r2SCAN gives LaPtSn (P-6m2, no. 187) (biaxially strained by -3.6% in the (11-20) plane) a lowest optical phonon at the zone centre (negative if imaginary) of 84.65 cm⁻¹.
PET-OMat-S (machine-learned potential) predicts that AgMnO2 (C2/m, no. 12) (biaxially strained by -1% in the (100) plane) (remark: not the ground state; without LO-TO splitting) has a top optical phonon of 603 cm⁻¹.
PET-OMAD-S (machine-learned potential) predicts that Cs3K2AuSb2 (R-3m, no. 166) has a volume of 39.4 Å³ per atom.
PBEsol predicts that Nb5Si (Cmmm, no. 65) has a lowest optical phonon at the zone centre (negative if imaginary) of 90.92 cm⁻¹.
LDA gives MgWRh2 (P4/mmm, no. 123) (biaxially strained by +1.5% in the (100) plane) a computed band gap of 0.00 eV.
PET-OMat-S (machine-learned potential) predicts that Sr3La3AlGa2Si3 (C2, no. 5) has a lowest optical phonon at the zone centre (negative if imaginary) of 74.49 cm⁻¹.
PBEsol predicts that Cd3SeSTe (C222_1, no. 20) has a hole mass (harmonic mean over directions) of 0.153 m_e, a shear modulus (Hill average) of 15.27 GPa, a Young's modulus (Hill average) of 41.60 GPa, a highest zone-centre vibration of the computed cell of 263.9 cm⁻¹, an energy of mixing from Cd3Se2Te and Cd3S2Te in the I-4m2 structure of 0.364 meV/atom and a Poisson's ratio (Hill average) of 0.363.
LDA gives FrInTe2 (P6_3/mmc, no. 194) an elastic constant C13 of 22.08 GPa, an elastic constant C33 of 59.72 GPa, an elastic constant C44 of 14.82 GPa, a Poisson's ratio (Hill average) of 0.320, a longitudinal speed of sound in a polycrystal of 2.696 km/s and a transverse speed of sound in a polycrystal of 1.389 km/s.